{"formula": "am-SiO2 with a surface concentration of 4.1 Si-CH3 moieties per nm²", "case": "surface Si atom (bonded to 4 O; 2.2 Å below the adsorbate-free surface's top heavy atom) beside reacted RuO4 (turned into CH3O4Ru (with CH3 from the slab, on Si)), adsorbed at an areal density of 0.69/nm²", "xc": "HSE06 ΔSCF on r2SCAN+rVV10 geometries", "remark": "its lab check passed, but had no case like this; one small patch, and a learned potential made the glass; other products may be lower", "core-level Si 2p3/2 binding energy (from the vacuum level of the adsorbate-free surface, calibrated to one measured line) [eV]": 108.06, "core-level Si 2p3/2 binding-energy shift (relative to the substrate's own line) [eV]": -0.05}